Simulation summary

When a neutral Mo-on-Cu antisite defect (MoCu) in WMoCuAl₅ [P4/mmm, No. 123] (32-atom supercell, elemental reference states) is calculated with DFT (PBE), the energy of formation is 1.3 eV.
We ran TPSS on a neutral W monovacancy (VW) (next to 2 Ge and 8 Si) in W₃Ge₂Si₄ [Fmm2, No. 42] (27-atom supercell, elemental reference states) (remark: doubtful: it includes the strain energy of another functional's geometry) and found that its energy of formation is 3.2 eV.
We ran r2SCAN meta-GGA on a neutral W-on-Nb antisite in NbWTe4 [P-6m2] (24-atom cell, from the pure elements) (remark: doubtful: it includes the strain energy of another functional's geometry) and found that its energy of formation is 1.1 eV.
When a neutral Ir monovacancy (VIr) in Nb₃Ir [Pm3̄n, No. 223] (supercell of 32 atoms, under niobium-rich conditions) is calculated with DFT (PBEsol), the energy of formation is 3.5 eV.
When a neutral Li interstitial (Liᵢ) in LiAuS [Fddd, No. 70] (24-atom supercell, elemental reference states) is calculated with DFT (PBE), the energy of formation is 0.2 eV.
When a neutral As monovacancy (VAs) in chalcopyrite ZnSiAs₂ (32-atom supercell, elemental reference states) is calculated with DFT (PBEsol), the energy of formation is 2.8 eV.
We ran DFT-LDA on a neutral Sb-on-Li antisite defect (SbLi) in LiSb [P4/mmm, No. 123] (supercell of 32 atoms, under lithium-rich conditions) (remark: doubtful) and found that its energy of formation is 2.9 eV.
We ran PET-OMat-S (machine-learned potential) on a neutral Zr-on-Ti antisite in ZrTiN2 [R-3m] (28-atom cell, from the pure elements) and found that its energy of formation is 0.0 eV.
We ran DFT-LDA on a neutral O interstitial in TiVO4 [Cmmm] (24-atom cell, from the pure elements) and found that its energy of formation is 0.5 eV.
We ran MACE-MPA-0 (machine-learned potential) on a neutral Ni monovacancy (v_{Ni}) in VNiSi [F4̄3m, No. 216] (24-atom supercell, elemental reference states) and found that its energy of formation is 0.9 eV.
When a neutral Mg monovacancy (VMg) in B1 MgO (supercell of 54 atoms, under oxygen-rich conditions) is calculated with r2SCAN meta-GGA (remark: doubtful: it includes the strain energy of another functional's geometry), the energy of formation is 3.2 eV.
When a neutral Ta monovacancy (VTa) (site 1 of 3) in ordered TaAs₀.₇₅P₀.₂₅ [C2, No. 5] (32-atom supercell, elemental reference states) is calculated with PET-MAD-S 1.6 (machine-learned potential), the energy of formation is 2.0 eV.
We ran r2SCAN meta-GGA on a neutral W monovacancy (VW) in WMoC [I4̄m2, No. 119] (30-atom supercell, elemental reference states) and found that its energy of formation is 3.2 eV.
We ran DFT (PBE) on a neutral Mg monovacancy (VMg) (site 2 of 2) in Mg₂CdZn₃S₆ [P3m1, No. 156] (36-atom supercell, elemental reference states) and found that its energy of formation is 5.6 eV.
When a neutral Sn-on-Hf antisite defect (SnHf) in ordered HfSnS₃.₅Se₀.₅ [Cm, No. 8] (24-atom supercell, elemental reference states) is calculated with MACE-MPA-0 (machine-learned potential), the energy of formation is 3.4 eV.
We ran DFT (PBE) on a neutral In-on-P antisite (next to 1 Al and 3 In) in In3Al2P2As3 [Cm] (30-atom cell, from the pure elements) and found that its energy of formation is 2.9 eV.
When the neutral H interstitial (Hᵢ) in rutile (TiO₂) (supercell of 24 atoms, under titanium-rich conditions) is calculated with PET-OMAD-S (machine-learned potential), the energy of formation is 0.1 eV.
When a neutral Ti-on-Al antisite defect (TiAl) (next to 8 Al, 2 Mo and 2 Ti) in Ti₃MoAl₈ [Amm2, No. 38] (36-atom supercell, elemental reference states) is calculated with DFT (PBEsol), the energy of formation is 0.2 eV.
We ran DFT (PBEsol) on a neutral O monovacancy (VO) (site 2 of 3) in LiAl₅O₈ [Pmna, No. 53] (28-atom supercell, elemental reference states) and found that its energy of formation is 6.7 eV.
When a neutral Mo vacancy in 2H-MoTe2 [P63/mmc] (24-atom cell, Te-rich) is calculated with optB88-vdW (remark: doubtful), the energy of formation is 2.3 eV.
When a neutral Pd vacancy (6-fold site) in SrPd5 [P6/mmm] (36-atom cell, Pd-rich) is calculated with vdW-DF-cx (remark: doubtful: it includes the strain energy of another functional's geometry), the energy of formation is 0.8 eV.
We ran PET-OMAD-S (machine-learned potential) on a neutral Ge monovacancy (VGe) (site 4 of 5) in ordered Ge₀.₈₇₅Si₀.₁₂₅ [Pmm2, No. 25] (Si-rich limit, 32-atom supercell under +3% (100) biaxial strain ({110} of the parent cubic lattice)) and found that its energy of formation is 2.9 eV.
When a neutral H interstitial in BaNbO3 [P63/mmc] (30-atom cell, from the pure elements) is calculated with DFT-LDA, the energy of formation is 0.9 eV.
We ran DFT-LDA on a neutral P-on-In antisite defect (PIn) (next to 3 As and 1 P) in In₆PAs₅ [C222, No. 21] (24-atom supercell, elemental reference states) (remark: doubtful) and found that its energy of formation is 2.0 eV.